Relaxed structures from a DFT study of interstitial H at the (-111) twin boundary in monoclinic HfO2

They can include metastable forms and reference structures, such as a clean host or a free molecule. Learned potentials proposed many of the starting structures, and made any amorphous part.

A periodic cell (120 Hf and 240 O atoms), relaxed in r2SCAN:
360
Lattice="10.2331 -6.5272 0 9.9524 6.5272 0 3.0351 1.2752 31.4417" pbc="T T T"
O 1.694 0.742 0.097
O 8.422 0.741 0.097
O 15.15 0.742 0.097
O 10.069 -2.696 0.32
O 6.563 3.831 0.321
O 13.292 3.831 0.321
O 6.313 -0.541 0.527
O 13.04 -0.541 0.526
O 9.536 5.986 0.526
Hf 9.992 -4.906 0.58
Hf 6.486 1.621 0.581
Hf 13.215 1.621 0.581
Hf 8.32 -1.348 0.792
Hf 15.047 -1.348 0.791
Hf 11.544 5.18 0.791
Hf 5.107 -2.034 1.202
Hf 11.835 -2.033 1.203
Hf 8.332 4.493 1.201
O 7.028 -2.906 1.289
O 13.755 -2.906 1.288
Hf 3.308 1.579 1.307
Hf 10.037 1.579 1.307
Hf 16.765 1.579 1.306
O 10.252 3.621 1.288
O 3.519 -0.582 1.642
O 10.247 -0.582 1.643
O 16.975 -0.582 1.641
O 11.556 -4.055 1.892
O 8.052 2.472 1.891
O 14.78 2.472 1.891
O 8.775 -4.867 2.206
O 5.27 1.662 2.207
O 11.998 1.66 2.207
O 8.041 -0.899 2.853
O 14.769 -0.899 2.852
O 11.266 5.629 2.851
O 5.263 -1.73 3.239
O 11.991 -1.73 3.24
O 8.487 4.796 3.237
O 3.07 1.37 3.478
O 9.799 1.37 3.478
O 16.527 1.37 3.477
Hf 3.249 -0.817 3.768
Hf 9.975 -0.817 3.769
Hf 16.704 -0.818 3.766
O 9.82 -2.857 3.887
O 6.316 3.67 3.888
O 13.044 3.67 3.886
Hf 11.77 -3.776 4.041
Hf 8.265 2.752 4.04
Hf 14.993 2.751 4.039
Hf 8.527 -4.417 4.208
Hf 5.022 2.11 4.211
Hf 11.75 2.11 4.21
O 10.474 -5.304 4.382
O 6.969 1.224 4.382
O 13.697 1.223 4.381
Hf 6.782 -0.808 4.467
Hf 13.51 -0.809 4.466
Hf 10.007 5.718 4.463
O 7.012 -3.001 4.775
O 13.74 -3.001 4.777
O 10.236 3.526 4.776
O 4.79 0.085 4.973
O 11.517 0.085 4.976
O 18.247 0.085 4.971
O 1.976 -0.708 5.358
O 8.704 -0.705 5.361
O 15.432 -0.705 5.357
O 11.56 -3.317 6.031
O 8.056 3.207 6.031
O 14.783 3.208 6.028
O 8.758 -4.141 6.397
O 5.253 2.388 6.4
O 11.979 2.387 6.399
O 6.532 -1.032 6.616
O 13.26 -1.033 6.615
O 9.757 5.494 6.612
Hf 6.771 -3.227 6.921
Hf 13.497 -3.227 6.927
Hf 9.993 3.3 6.926
O 3.074 1.265 7.032
O 9.803 1.265 7.04
O 16.532 1.265 7.035
Hf 5.021 0.377 7.182
Hf 11.747 0.374 7.179
Hf 18.482 0.373 7.17
Hf 1.777 -0.288 7.363
Hf 8.504 -0.288 7.367
Hf 15.233 -0.287 7.362
O 3.724 -1.18 7.494
O 10.453 -1.18 7.496
O 17.181 -1.179 7.489
Hf 10.265 -3.216 7.614
Hf 6.76 3.313 7.613
Hf 13.486 3.313 7.611
O 10.505 -5.408 7.921
O 6.998 1.12 7.925
O 13.721 1.119 7.921
O 8.278 -2.303 8.133
O 15.006 -2.301 8.134
O 11.501 4.226 8.133
O 12.203 -3.126 8.509
O 8.698 3.407 8.508
O 15.427 3.405 8.5
O 4.813 0.803 9.174
O 11.544 0.796 9.182
O 18.284 0.794 9.167
O 2.012 -0.001 9.555
O 8.742 0 9.56
O 15.467 -0.002 9.55
O 10.021 -3.439 9.758
O 6.516 3.087 9.757
O 13.249 3.09 9.757
O 6.563 -1.134 10.147
Hf 6.753 0.905 10.076
Hf 13.467 0.888 10.066
Hf 20.218 0.895 10.078
O 13.286 -1.141 10.155
O 9.788 5.387 10.166
Hf 8.509 -2.025 10.322
Hf 15.234 -2.024 10.321
Hf 11.732 4.503 10.325
Hf 11.988 -2.684 10.509
Hf 8.49 3.841 10.509
Hf 15.219 3.867 10.489
O 10.447 2.943 10.648
O 17.165 2.942 10.642
O 13.946 -3.578 10.654
Hf 17.01 0.9 10.75
Hf 3.528 0.913 10.776
Hf 10.258 0.911 10.787
O 10.465 -1.278 11.058
O 17.194 -1.287 11.053
O 13.688 5.25 11.061
O 11.767 -4.707 11.309
O 8.267 1.821 11.307
O 14.996 1.813 11.287
O 5.468 0.978 11.659
O 12.221 0.982 11.687
O 18.934 0.978 11.664
O 8.271 -1.583 12.318
O 14.994 -1.536 12.314
O 11.502 4.956 12.322
O 15.444 4.143 12.634
O 12.203 -2.383 12.656
O 8.708 4.145 12.657
O 3.275 0.673 12.917
O 10.016 0.675 12.916
O 16.748 0.667 12.885
O 9.99 -3.527 13.218
Hf 10.23 -1.484 13.216
Hf 16.955 -1.494 13.216
O 6.498 3.003 13.207
O 13.253 3 13.243
Hf 13.455 5.043 13.226
Hf 15.17 2.118 13.318
Hf 11.928 -4.373 13.448
Hf 8.433 2.151 13.453
Hf 5.226 1.431 13.684
Hf 11.962 1.446 13.719
Hf 18.675 1.437 13.703
Hf 7.051 -1.522 13.93
Hf 13.78 -1.537 13.929
O 7.199 0.589 13.905
O 20.637 0.597 13.938
Hf 10.269 5.001 13.926
O 13.971 0.638 14.026
O 13.812 -3.701 14.142
O 10.32 2.817 14.155
O 16.932 2.778 14.212
O 5.111 -0.668 14.437
O 11.856 -0.67 14.458
O 18.549 -0.686 14.468
O 8.964 -1.256 14.787
O 15.679 -1.29 14.8
O 12.167 5.252 14.809
O 11.671 -3.623 15.547
O 8.169 2.88 15.546
O 5.396 2.22 15.581
O 18.84 2.246 15.588
O 12.14 2.251 15.613
O 14.874 3.327 15.848
O 7.031 -1.887 16.135
O 13.674 -1.909 16.136
O 10.157 4.633 16.133
O 3.59 0.383 16.273
O 10.328 0.422 16.257
O 17.037 0.424 16.274
Hf 13.709 -4.08 16.375
Hf 10.196 2.479 16.384
Hf 16.901 2.506 16.417
Hf 5.072 -1.094 16.582
Hf 11.839 -0.955 16.617
Hf 18.547 -0.951 16.617
Hf 8.507 -0.498 16.785
Hf 15.232 -0.514 16.777
Hf 11.724 6.029 16.795
Hf 10.245 -4.076 17.031
O 6.532 0.353 16.994
Hf 6.739 2.397 17.035
O 13.248 0.391 17.058
O 19.967 0.398 17.057
Hf 13.452 2.472 17.093
O 10.011 -1.924 17.311
O 16.73 -1.935 17.304
O 13.155 4.625 17.386
O 12.15 -4.965 17.629
O 15.354 1.545 17.601
O 8.654 1.563 17.639
O 4.698 2.566 17.992
O 11.408 2.591 18.017
O 18.149 2.598 18
O 12.158 -1.671 18.548
O 8.651 4.853 18.546
O 15.37 4.862 18.554
O 8.239 -0.83 18.905
O 14.967 -0.837 18.899
O 11.435 5.724 18.932
O 10.414 -3.886 19.217
O 6.913 2.632 19.217
O 13.643 2.641 19.245
Hf 10.203 -1.721 19.495
Hf 16.932 -1.728 19.486
O 10.409 0.337 19.542
O 17.134 0.337 19.523
Hf 13.414 4.83 19.522
O 3.669 0.344 19.56
Hf 11.929 -5.298 19.746
Hf 8.436 1.222 19.744
Hf 15.164 1.214 19.739
Hf 4.942 1.902 19.929
Hf 11.666 1.902 19.941
Hf 18.398 1.903 19.93
O 13.216 -3.759 20.148
O 16.434 2.762 20.139
Hf 6.702 -1.726 20.156
Hf 13.435 -1.728 20.158
O 9.705 2.764 20.164
Hf 9.923 4.804 20.163
O 6.468 0.456 20.463
O 13.196 0.453 20.462
O 19.914 0.465 20.473
O 8.678 -2.606 20.707
O 15.411 -2.607 20.705
O 11.898 3.927 20.715
O 11.487 -1.783 21.063
O 14.717 4.75 21.073
O 7.976 4.751 21.062
O 8.648 0.723 21.733
O 15.378 0.728 21.724
O 11.867 7.259 21.734
O 4.717 1.591 22.105
O 11.445 1.591 22.107
O 18.168 1.595 22.103
O 6.935 -1.513 22.319
O 13.662 -1.513 22.317
O 10.152 5.017 22.322
Hf 6.7 0.674 22.623
Hf 13.429 0.675 22.622
Hf 20.153 0.679 22.626
O 10.396 -3.807 22.706
O 6.894 2.717 22.703
O 13.62 2.718 22.707
Hf 8.441 -2.917 22.892
Hf 15.171 -2.92 22.891
Hf 11.664 3.611 22.896
Hf 11.693 -2.264 23.057
Hf 8.186 4.263 23.056
Hf 14.918 4.262 23.062
O 9.74 -1.374 23.239
O 16.466 -1.374 23.236
O 12.961 5.155 23.238
Hf 3.204 0.67 23.321
Hf 9.933 0.669 23.322
Hf 16.661 0.669 23.32
O 13.201 -3.67 23.623
O 9.696 2.857 23.624
O 16.423 2.857 23.625
O 5.189 -0.247 23.837
O 11.918 -0.246 23.835
O 18.642 -0.244 23.836
O 7.984 0.611 24.212
O 14.714 0.609 24.208
O 21.441 0.613 24.213
O 15.374 -3.395 24.878
O 11.868 3.134 24.882
O 18.597 3.132 24.88
O 11.454 -2.571 25.237
O 7.949 3.957 25.236
O 14.677 3.956 25.239
O 3.439 0.89 25.471
O 10.168 0.889 25.472
O 16.895 0.89 25.471
Hf 13.434 -3.455 25.791
O 6.919 -1.417 25.807
O 13.648 -1.417 25.807
Hf 9.929 3.073 25.792
Hf 16.658 3.072 25.793
O 10.142 5.111 25.807
Hf 11.689 -0.551 26.01
Hf 18.417 -0.551 26.011
Hf 14.912 5.977 26.011
Hf 8.197 0.132 26.202
Hf 14.925 0.133 26.201
Hf 11.42 6.66 26.202
Hf 9.938 -3.469 26.45
O 6.228 1.01 26.385
O 12.957 1.011 26.382
O 19.684 1.011 26.385
Hf 6.433 3.058 26.449
Hf 13.162 3.058 26.451
O 9.712 -1.282 26.721
O 16.44 -1.282 26.72
O 12.936 5.246 26.721
O 11.911 -4.364 27.022
O 8.406 2.163 27.022
O 15.134 2.163 27.023
O 14.706 -3.519 27.399
O 11.201 3.009 27.401
O 17.93 3.009 27.401
O 11.933 -1.213 27.947
O 18.661 -1.214 27.947
O 15.157 5.313 27.948
O 7.982 -0.182 28.341
O 14.71 -0.182 28.34
O 11.205 6.345 28.341
O 10.178 -3.259 28.581
O 6.673 3.268 28.58
O 13.401 3.268 28.582
Hf 9.896 -1.073 28.883
Hf 16.624 -1.073 28.883
Hf 13.12 5.455 28.884
O 3.371 0.995 28.973
O 10.1 0.995 28.974
O 16.828 0.995 28.973
Hf 8.111 1.857 29.169
Hf 14.839 1.857 29.169
Hf 21.567 1.857 29.169
Hf 4.809 2.449 29.379
Hf 11.537 2.449 29.38
Hf 18.266 2.449 29.38
Hf 13.161 -1.117 29.546
Hf 9.656 5.41 29.546
Hf 16.385 5.411 29.546
O 6.28 0.956 29.698
O 13.009 0.956 29.698
O 19.737 0.956 29.698
O 13.084 -3.275 29.831
O 9.58 3.252 29.831
O 16.308 3.252 29.831
O 8.457 -1.929 30.132
O 15.185 -1.929 30.13
O 11.681 4.6 30.133
O 11.211 -0.914 30.372
O 17.939 -0.915 30.372
O 14.435 5.613 30.372
O 11.118 -3.885 31.18
O 7.614 2.642 31.18
O 14.342 2.642 31.18

A periodic cell (1 H, 120 Hf and 240 O atoms, charge -1), relaxed in r2SCAN:
361
Lattice="10.2331 -6.5272 0 9.9524 6.5272 0 3.0351 1.2752 31.4417" pbc="T T T"
O 1.657 0.701 0.083
O 8.386 0.702 0.083
O 15.115 0.702 0.084
O 10.025 -2.737 0.311
O 6.52 3.79 0.311
O 13.248 3.79 0.312
O 6.277 -0.58 0.513
O 13.006 -0.58 0.513
O 9.501 5.947 0.514
Hf 9.955 -4.947 0.565
Hf 6.452 1.58 0.564
Hf 13.181 1.581 0.566
Hf 8.285 -1.386 0.777
Hf 15.014 -1.387 0.778
Hf 11.509 5.14 0.778
Hf 5.074 -2.079 1.177
Hf 11.802 -2.079 1.176
Hf 8.297 4.449 1.178
O 6.994 -2.947 1.274
O 13.723 -2.948 1.274
Hf 3.273 1.537 1.289
Hf 10.002 1.538 1.291
Hf 16.731 1.538 1.292
O 10.218 3.58 1.274
O 3.486 -0.623 1.624
O 10.216 -0.622 1.623
O 16.944 -0.623 1.625
O 11.521 -4.097 1.871
O 8.017 2.43 1.872
O 14.746 2.43 1.875
O 8.739 -4.907 2.191
O 5.235 1.618 2.188
O 11.965 1.62 2.191
O 8.01 -0.943 2.834
O 14.738 -0.941 2.836
O 11.233 5.584 2.836
O 5.231 -1.776 3.217
O 11.959 -1.777 3.217
O 8.455 4.752 3.219
O 3.036 1.326 3.459
O 9.765 1.326 3.46
O 16.493 1.326 3.462
Hf 3.216 -0.862 3.749
Hf 9.947 -0.862 3.748
Hf 16.673 -0.862 3.751
O 9.786 -2.901 3.87
O 6.283 3.625 3.868
O 13.014 3.626 3.874
Hf 11.735 -3.819 4.018
Hf 8.233 2.708 4.02
Hf 14.962 2.71 4.026
Hf 8.492 -4.461 4.195
Hf 4.99 2.063 4.189
Hf 11.721 2.063 4.194
O 10.439 -5.348 4.356
Hf 6.751 -0.856 4.446
Hf 13.478 -0.852 4.448
O 6.936 1.178 4.356
O 13.668 1.179 4.36
Hf 9.973 5.675 4.448
O 6.979 -3.045 4.759
O 13.709 -3.046 4.754
O 10.209 3.482 4.754
O 11.489 0.039 4.948
O 4.758 0.038 4.95
O 18.215 0.039 4.954
O 15.4 -0.751 5.34
O 8.672 -0.749 5.335
O 11.896 5.783 5.338
O 11.527 -3.373 6.005
O 8.027 3.158 6.004
O 14.753 3.157 6.017
O 8.723 -4.191 6.379
O 5.223 2.334 6.372
O 11.956 2.336 6.38
O 6.501 -1.081 6.592
O 13.229 -1.078 6.594
O 9.726 5.444 6.594
Hf 6.731 -3.276 6.919
Hf 13.468 -3.277 6.897
Hf 9.972 3.251 6.898
O 3.046 1.218 7.026
O 9.774 1.217 7.012
O 16.5 1.214 7.019
Hf 4.994 0.323 7.157
Hf 11.721 0.328 7.167
Hf 18.444 0.324 7.161
Hf 1.747 -0.34 7.348
Hf 8.475 -0.336 7.343
Hf 15.201 -0.339 7.352
O 3.695 -1.23 7.462
O 10.42 -1.231 7.46
O 17.151 -1.233 7.465
Hf 10.226 -3.263 7.589
Hf 6.726 3.26 7.588
Hf 13.464 3.263 7.608
O 10.469 -5.46 7.899
O 6.97 1.071 7.899
O 13.701 1.072 7.91
O 14.973 -2.358 8.103
O 8.245 -2.349 8.11
O 11.478 4.172 8.111
O 12.168 -3.157 8.469
O 8.67 3.355 8.468
O 15.398 3.36 8.501
O 11.517 0.736 9.149
O 4.803 0.727 9.151
O 18.237 0.746 9.155
O 1.989 -0.062 9.531
O 8.708 -0.055 9.526
O 15.444 -0.069 9.532
O 9.992 -3.489 9.728
O 6.489 3.033 9.725
O 13.22 3.031 9.749
Hf 20.154 0.833 10.048
O 13.264 -1.187 10.149
Hf 6.73 0.838 10.062
Hf 13.463 0.854 10.07
O 9.765 5.332 10.136
O 6.533 -1.194 10.168
Hf 8.476 -2.07 10.311
Hf 15.203 -2.086 10.305
Hf 11.712 4.451 10.315
Hf 11.957 -2.719 10.456
Hf 8.477 3.772 10.457
Hf 15.194 3.768 10.538
O 13.901 -3.645 10.595
O 10.415 2.891 10.593
O 17.156 2.889 10.623
Hf 3.522 0.84 10.738
Hf 10.229 0.858 10.753
Hf 16.944 0.873 10.769
O 10.435 -1.332 11.03
O 17.192 -1.333 10.995
O 13.672 5.181 11.045
O 11.738 -4.77 11.254
O 14.982 1.741 11.291
O 8.242 1.771 11.274
O 5.448 0.966 11.649
O 12.155 0.96 11.626
O 18.908 0.926 11.657
O 15.011 -1.673 12.3
O 8.241 -1.622 12.299
O 11.488 4.879 12.311
O 12.194 -2.452 12.596
O 8.708 4.101 12.605
O 15.406 4.069 12.66
O 3.256 0.602 12.848
O 9.973 0.62 12.88
O 16.726 0.585 12.902
Hf 17.048 -1.54 13.086
O 10.005 -3.591 13.212
Hf 10.173 -1.545 13.209
O 6.497 2.965 13.189
Hf 13.453 4.945 13.218
Hf 11.91 -4.493 13.288
O 13.236 2.908 13.269
Hf 8.408 2.097 13.44
Hf 15.139 2.014 13.58
Hf 5.197 1.379 13.689
Hf 11.92 1.353 13.668
Hf 18.657 1.394 13.715
Hf 13.669 -1.617 13.848
O 13.864 0.417 13.777
Hf 7.004 -1.581 13.922
O 7.166 0.56 13.897
Hf 10.275 4.931 13.941
O 20.662 0.565 13.972
O 10.295 2.768 14.116
O 17.017 2.793 14.12
O 13.661 -3.827 14.182
O 5.081 -0.666 14.399
O 11.774 -0.739 14.401
O 18.546 -0.735 14.441
O 15.772 -1.513 14.789
O 8.926 -1.31 14.77
O 12.169 5.209 14.788
H 15.796 -2.451 15.129
O 5.375 2.383 15.531
O 8.163 2.828 15.527
O 12.123 2.148 15.557
O 18.825 2.179 15.574
O 14.795 3.403 15.735
O 11.628 -3.252 15.85
O 13.741 -1.878 16.035
O 6.979 -1.929 16.116
O 10.19 4.545 16.121
O 10.295 0.334 16.242
O 3.571 0.405 16.23
Hf 16.79 2.394 16.298
Hf 13.629 -4.058 16.406
Hf 10.193 2.387 16.356
O 17.169 0.347 16.547
Hf 5.03 -1.115 16.566
Hf 11.79 -1.119 16.576
Hf 18.544 -1.06 16.626
Hf 15.203 -0.371 16.709
Hf 8.462 -0.549 16.775
Hf 11.706 5.998 16.775
O 6.48 0.347 16.924
O 13.21 0.335 17.034
O 19.994 0.327 16.994
Hf 6.72 2.371 17.042
Hf 13.445 2.404 17.03
Hf 10.159 -4.12 17.075
O 16.703 -2.018 17.285
O 9.908 -1.941 17.374
O 13.129 4.595 17.369
O 12.11 -5.011 17.613
O 8.63 1.523 17.631
O 15.344 1.629 17.682
O 4.66 2.513 17.98
O 11.401 2.523 17.975
O 18.12 2.492 17.991
O 12.127 -1.706 18.54
O 15.332 4.866 18.547
O 8.621 4.846 18.562
O 8.172 -0.83 18.919
O 14.94 -0.813 18.895
O 11.406 5.69 18.93
O 10.389 -3.91 19.236
O 6.878 2.596 19.21
O 13.59 2.624 19.234
Hf 16.88 -1.733 19.446
Hf 10.156 -1.735 19.498
Hf 13.373 4.794 19.498
O 3.63 0.319 19.562
O 10.368 0.31 19.56
O 17.085 0.305 19.621
Hf 11.896 -5.326 19.739
Hf 8.398 1.2 19.739
Hf 15.12 1.198 19.742
Hf 4.901 1.877 19.92
Hf 11.635 1.882 19.913
Hf 18.342 1.885 19.903
O 13.183 -3.78 20.138
Hf 6.655 -1.744 20.148
Hf 13.406 -1.736 20.134
O 9.683 2.743 20.133
O 16.402 2.753 20.163
Hf 9.886 4.784 20.168
O 6.422 0.441 20.477
O 13.155 0.435 20.466
O 19.876 0.44 20.475
O 8.644 -2.619 20.708
O 15.374 -2.625 20.687
O 11.86 3.9 20.718
O 11.463 -1.802 21.059
O 7.936 4.696 21.053
O 14.669 4.729 21.07
O 8.606 0.719 21.735
O 11.826 7.246 21.733
O 15.324 0.739 21.752
O 4.673 1.573 22.106
O 11.406 1.569 22.107
O 18.135 1.577 22.129
O 6.894 -1.529 22.32
O 13.632 -1.528 22.313
O 10.113 5 22.323
Hf 6.655 0.656 22.616
Hf 13.387 0.659 22.617
Hf 20.106 0.664 22.615
O 10.361 -3.824 22.707
O 6.847 2.696 22.712
O 13.576 2.702 22.716
Hf 8.4 -2.937 22.879
Hf 15.129 -2.936 22.875
Hf 11.623 3.589 22.884
Hf 11.657 -2.281 23.039
Hf 8.142 4.245 23.036
Hf 14.875 4.244 23.048
O 9.703 -1.392 23.232
O 16.425 -1.39 23.231
O 12.918 5.136 23.242
Hf 9.894 0.65 23.312
Hf 3.16 0.651 23.312
Hf 16.619 0.655 23.315
O 13.161 -3.687 23.62
O 9.654 2.838 23.62
O 16.381 2.843 23.628
O 5.147 -0.268 23.837
O 11.88 -0.271 23.838
O 18.605 -0.273 23.838
O 7.944 0.591 24.211
O 14.668 0.595 24.219
O 21.398 0.597 24.211
O 15.33 -3.412 24.873
O 11.825 3.108 24.879
O 18.556 3.115 24.877
O 11.415 -2.596 25.236
O 7.909 3.929 25.236
O 14.636 3.933 25.239
O 3.399 0.868 25.468
O 10.129 0.867 25.469
O 16.858 0.869 25.471
Hf 13.391 -3.476 25.78
O 6.878 -1.439 25.803
O 13.608 -1.44 25.806
Hf 9.885 3.05 25.78
Hf 16.616 3.051 25.783
O 10.104 5.087 25.801
Hf 11.647 -0.575 25.999
Hf 18.375 -0.576 25.996
Hf 14.869 5.954 25.999
Hf 8.157 0.108 26.189
Hf 14.885 0.109 26.192
Hf 11.379 6.636 26.188
Hf 9.897 -3.493 26.437
O 6.186 0.986 26.384
O 12.914 0.985 26.391
O 19.643 0.985 26.385
Hf 6.391 3.034 26.436
Hf 13.119 3.033 26.44
O 9.672 -1.306 26.714
O 16.4 -1.306 26.714
O 12.895 5.222 26.715
O 11.871 -4.392 27.018
O 8.366 2.134 27.018
O 15.094 2.136 27.02
O 14.663 -3.539 27.395
O 11.157 2.99 27.397
O 17.888 2.989 27.397
O 11.893 -1.248 27.939
O 18.622 -1.248 27.938
O 15.116 5.281 27.939
O 7.943 -0.216 28.335
O 14.673 -0.215 28.338
O 11.167 6.313 28.335
O 10.136 -3.287 28.575
O 6.631 3.239 28.574
O 13.359 3.24 28.576
Hf 9.855 -1.105 28.872
Hf 16.585 -1.106 28.872
Hf 13.079 5.422 28.872
O 3.334 0.963 28.961
O 10.063 0.962 28.96
O 16.792 0.963 28.961
Hf 8.071 1.823 29.152
Hf 14.8 1.824 29.154
Hf 21.528 1.824 29.152
Hf 4.77 2.416 29.364
Hf 11.498 2.416 29.365
Hf 18.227 2.416 29.365
Hf 13.12 -1.15 29.533
Hf 9.616 5.378 29.532
Hf 16.344 5.378 29.533
O 6.24 0.924 29.683
O 12.968 0.924 29.684
O 19.697 0.924 29.684
O 13.048 -3.309 29.82
O 9.543 3.218 29.82
O 16.272 3.219 29.82
O 8.418 -1.952 30.137
O 15.148 -1.954 30.137
O 11.642 4.575 30.137
O 11.173 -0.948 30.359
O 17.902 -0.948 30.359
O 14.397 5.579 30.36
O 7.578 2.603 31.164
O 14.307 2.604 31.166
O 21.035 2.604 31.166
